Simulation summary

Y5Pb2O12 in C2/m / r2SCAN / mean distance between the lead site and the 6 closest atoms: 2.139 Å
PbGe3O8 in P2/m / r2SCAN / mean distance between the lead site and the 6 closest atoms: 2.127 Å
Pb2SiS4 (lead thiosilicate) in P21/m / HSE06 / mean distance between the lead site and the 6 closest atoms: 3.104 Å
Pb3Se6Sn2 in C2 / r2SCAN / mean distance between the lead site and the 6 closest atoms: 3.091 Å
NbO8P2Pb in C2/m / r2SCAN / mean distance between the lead site and the 6 closest atoms: 2.648 Å